Computed values

- partially F-substituted Si(100)-(2×1):Br (one Br per dimer atom, 3.4 Br nm⁻² exchanged for F), reaction Br(surface) + HF(g) → F(surface) + HBr(g), 1.18 nm² cell: RPA@PBEsol//r²SCAN+rVV10 (remark: r2SCAN+rVV10 missed its lab check on metals) mean ΔE_rxn from zero up to this coverage -0.09 eV
- amorphous Ga-Zn oxide (Ga:Zn = 1:2), H atom (neighbours Ga at 1.68 Å (which has 4 O), Zn at 1.93 Å (3 O); nearest O at 2.60 and 2.66 Å) at an O vacancy holding one H (charge 0; as H on metal; the missing O was bonded to 1 Ga and 3 Zn; nearest metals Ga at 2.0 Å, Zn at 2.0 Å, Zn at 2.5 Å, Zn at 2.5 Å and Zn at 2.8 Å): r²SCAN (remark: not checked against measurements; a learned potential made the glass; this form is never the stable one in HSE06) isotropic hyperfine coupling a_iso(¹H) 46.5 MHz, principal ¹H hyperfine coupling constant of least magnitude 43.3 MHz, principal ¹H hyperfine coupling constant of intermediate magnitude 44.7 MHz, largest-magnitude eigenvalue of the ¹H hyperfine matrix 51.5 MHz
- interstitial O in amorphous In-Ga-O with an In/Ga atomic ratio of 3/1: HISS (remark: a learned potential made the glass; not checked against measurements; it may sooner change its charge at some sites; a lower hop is often missed) standard deviation over sites of the lowest single-hop barrier (charge -2, the spare oxide ion moves on) 0.36 eV
- bare cubic TaN(100), distorted, surface Ta atom (bonded to 5 N, and to Si of the adsorbate; 0.5 Å below the adsorbate-free surface's top heavy atom) beside reacted SiI4 (split into I2Si (on Ta) and 2 × I (on Ta)), coverage 0.65 per nm²: r²SCAN ΔSCF on r²SCAN+rVV10 geometries (remark: its lab check passed, but had no case like this; the thin slab distorts; the surface is metastable, as it has a lower form; the slab is probably too thin, so it may be 0.4 eV off; other products may be lower) Ta 4f7/2 chemical shift referenced to the substrate's own Ta 4f7/2 line -0.44 eV, Ta 4f7/2 XPS shift due to initial-state effects, measured from the substrate's own peak -0.53 eV, final-state contribution to the Ta 4f7/2 core-level shift relative to the substrate peak 0.09 eV